Simulation summary

Formula  Symmetry  Case  Functional  Remark  Result
single W adatom on one layer of pseudomorphic Ru on Cu(111)  -  -  DFT (PBEsol)  the adatom is metastable, as it's lower once it enters or rearranges the surface; the adatom is partly embedded, or the surface buckles under it; the added element's arrangement is assumed  energy change on exchange with a surface atom -0.724 eV
sublimation Li2(C10H18N3)2(s) → Li2(C10H18N3)2(g) (C10H18N3 has SMILES CN(C)Cc1ccc(CN(C)C)[n-]1)  -  molecular crystal, space group P21/c, 4 formula units per primitive cell  r2SCAN+rVV10//rev-vdW-DF2  the same calculation in rev-vdW-DF2 missed its lab check on differences between like compounds  static sublimation energy (no vibrations) 141.1 kJ/mol; sublimation enthalpy at 298 K (estimated as the static energy minus 2RT) 136.2 kJ/mol
ordered In0.125Al0.875N  Cm  Ba_In, an ordered alloy  hybrid DFT (HSE06)  -  distance from the Ba atom to its nearest neighbour, N (charge -1) 2.37 Å; displacement of the Ba atom from the lattice site (charge -1) 0.18 Å
Si3Ge (space group P-4m2) with 4.17% of the Si atoms replaced by Tl (1.5×10²¹ cm⁻³)  -  ordered alloy, periodic array of neutral dopants, site beside 2 Si and 2 Ge, at the undoped r2SCAN lattice, site symmetry mm2, no spin-orbit coupling  LAK on r2SCAN geometries  not checked against measurements; another form is close in energy, and other methods may prefer it  number of free holes per dopant 1